First-principles data

Crystal, Case, Functional, Minimum adsorbate–surface C–Ru distance [Å], r(C–C) within the adsorbate [Å]
ring-C6 adsorbed on Ru(0001), ring-C6: a ring of bare carbon atoms, rev-vdW-DF2, 2.07, 1.45